Within DD-PBE0 on HSE06 geometries, a lanthanum–oxygen divacancy in A-La₂O₃ (charge -2, spin 1/2, on the O site with 4 La at a mean 2.39 Å, about Cs symmetry, nucleus: La with 7 O at 2.35 to 2.71 Å, 3.95 Å from the atom with the most spin, mean of 2 alike) (remark: the isotropic part lacks core polarization) is found to have an isotropic ¹³⁹La hyperfine coupling a of 12.6 MHz and an axial ¹³⁹La hyperfine coupling b (A∥ = a + 2b) of 0.34 MHz.